DFT results

| Crystal | Symmetry | System | Functional | Remark | CBM effective mass [mₑ] |
|---|---|---|---|---|---|
| CsLiSeO4 | #216 | - | LDA | - | 0.61 |
| MgZnNa4Si2Se8 | Amm2 | - | r2SCAN | - | 0.24 |
| Ta2VO6 | C2/m | - | TM | doubtful | 1.52 |
| Li2BrI | Cm | - | WC | - | 0.37 |
| Ca3Bi3As2PSe3 | Cm | - | PBEsol | - | 0.71 |
| Ag2SiSeTe2 | #36 | - | r2SCAN | - | 0.13 |
| ScSe2 | #2 | nanosheet, number of layers: 2 | HSE06+D3 | doubtful | 0.84 |
| WMoTe4 | Cmm2 | sheet, 3 layers | r2SCAN | doubtful | 0.41 |
| Mg2MnSe3 | #44 | - | LDA | not the ground state; doubtful | 2.14 |
| CaS2C2O6F6 | #148 | nanosheet, number of layers: 2 | rVV10 | - | 0.68 |
| BiSbSeTe2 | #166 | nanosheet, 1 monolayer | r2SCAN+D3(BJ) | - | 0.11 |
| TeP2O6F2 | #147 | - | PBEsol+D3(BJ) | - | 1.23 |
| CaBi2S4 | #166 | - | r2SCAN | - | 0.31 |
| In2Al3P2As3 | #5 | - | PBEsol | - | 0.10 |
| Al2Si2S3O3 | #1 | - | PBEsol | doubtful | 0.55 |
| ordered In0.5Al0.5Se | #2 | - | PBEsol | doubtful | 0.27 |